Computed values

perturbation theory (r2SCAN) predicts that Cd4TeSe3 in I-42m (temperature: 300, bands: hse06, carriers: electrons, doping: 19) has an AMSET input high-frequency relative permittivity of 6.8. perturbation theory (r2SCAN) gives Na2ZnS2 in Ibam, #72 an AMSET input high-frequency relative permittivity of 4.0. perturbation theory (r2SCAN) predicts that FeSi4P4 in P1 has an AMSET input high-frequency relative permittivity of 14.7. perturbation theory (r2SCAN) predicts that Ba9Nb2O(CN2)N8 in P-1 has an AMSET input high-frequency relative permittivity of 5.4. perturbation theory (r2SCAN) predicts that α-BaZn2As2 in Pnma has an AMSET input high-frequency relative permittivity of 12.5. perturbation theory (r2SCAN) predicts that BaMg2Sb2 in P-3m1, #164 has an AMSET input high-frequency relative permittivity of 8.8. perturbation theory (r2SCAN) predicts that Sr3(BO3)As in P6_3/mmc, #194 (temperature: 900, bands: hse06, carriers: holes, doping: 19) has an AMSET input high-frequency relative permittivity of 4.5. perturbation theory (r2SCAN) gives In4Se3S in P6_3mc, #186 an AMSET input high-frequency relative permittivity of 6.9. perturbation theory (r2SCAN) gives CaGa2N2 in R-3m, #166 an AMSET input high-frequency relative permittivity of 7.0. perturbation theory (r2SCAN) gives CdGa4As4S in R3m, #160 an AMSET input high-frequency relative permittivity of 10.2. perturbation theory (r2SCAN) gives Cd2Si2BiAs3 in C2 an AMSET input high-frequency relative permittivity of 14.4. perturbation theory (r2SCAN) gives SrCu2GeSe4 in Ama2 an AMSET input high-frequency relative permittivity of 8.2. perturbation theory (r2SCAN) gives LiVO3 in R-3, #148 (temperature: 900, bands: hse06, carriers: electrons, doping: 19) an AMSET input high-frequency relative permittivity of 5.0. perturbation theory (r2SCAN) gives BaTe3 in P-42_1m, #113 an AMSET input high-frequency relative permittivity of 11.3. perturbation theory (r2SCAN) gives BaYAgTe3 in Cmcm, #63 an AMSET input high-frequency relative permittivity of 7.9. perturbation theory (r2SCAN) gives TlTeI3 in P1 an AMSET input high-frequency relative permittivity of 7.3. perturbation theory (r2SCAN) predicts that ZnIn2GeN4 in Pmn2_1, #31 (temperature: 900, bands: hse06, carriers: electrons, doping: 19) has an AMSET input high-frequency relative permittivity of 6.7. perturbation theory (r2SCAN) gives Sn4TeS3 in Pm, #6 an AMSET input high-frequency relative permittivity of 15.2. perturbation theory (r2SCAN) gives YNiSb in F-43m an AMSET input high-frequency relative permittivity of 16.6. perturbation theory (r2SCAN) predicts that CuZn2InSe4 in I-42m, #121 (temperature: 600, bands: hse06, carriers: holes, doping: 19) has an AMSET input high-frequency relative permittivity of 8.1. perturbation theory (r2SCAN) gives FeSbTe in P2_1/c, #14 an AMSET input high-frequency relative permittivity of 24.9. perturbation theory (r2SCAN) predicts that Zn3TeS2 in Cc, #9 has an AMSET input high-frequency relative permittivity of 6.3. perturbation theory (r2SCAN) predicts that TlLaF4 in P4/mmm has an AMSET input high-frequency relative permittivity of 2.8. perturbation theory (r2SCAN) predicts that CdGe2O5 in P-1, #2 has an AMSET input high-frequency relative permittivity of 3.9.